## CsBiTe$_{2}$ [R3m]
r2SCAN meta-GGA results
average volume per atom: 41.5 Å^3/atom